Formula  Space group  Case  Functional  Remark  Result
triclinic ordered Ca3Al1.5Ga0.5As4  P1, no. 1  -  DFT (PBEsol)  doubtful  mean electronic relative permittivity 10.58; long-wavelength refractive index (mean over directions) 3.253
rhombohedral CNVZr  R-3m, no. 166  using the VTiCN cell parameters  PBEsol+DMFT  -  largest lasting moment of a d shell in the paramagnet 0.184 μB; largest instantaneous moment of a d shell 1.728 μB; mass enhancement of the quasiparticles 1.200
Lu2Sc2S4Br3Cl  Fmm2  -  r²SCAN+D3(BJ)  -  hole mass (harmonic mean over directions) 0.637 m_e; highest zone-centre vibration of the computed cell 357.0 cm⁻¹; energy of mixing from LuScS2Br2 and LuScS2Cl2 in the Pmm2 structure 2.811 meV/atom
rhombohedral Ca2LaO6Ta  R-3, no. 148  at 10 gigapascals  r2SCAN meta-GGA  without LO-TO splitting  top optical phonon 818 cm-1
triclinic ordered Lu2Se2.5S0.5  P-1, no. 2  -  SCAN+rVV10  doubtful: the cell isn't fully relaxed  volume 25.6 Å³/atom
rhombohedral CoCuNi2  R-3m, no. 166  -  HSE06 hybrid DFT  -  energy of formation 0.01 eV/atom
orthorhombic Ag2CuMg  Pmm2, no. 25  -  DFT (PBEsol)  without LO-TO splitting  top optical phonon 262 cm-1
CuAl3Ga2O8  Imm2  -  MACE-MPA-0 (machine-learned potential)  -  bulk modulus 189 GPa